crystal & symmetry & theory & result \\
\hline
Bi3SbO7 & P-1 & an optimally tuned hybrid (PBE-based) & tuned short-range Hartree–Fock exchange fraction 21.3 %; second central moment of the Wannier function used in the tuning procedure 1.09 Å² \\
SrSnS3 & Pnma & perturbation theory (r2SCAN) & ε_∞ (AMSET input) 7.2 \\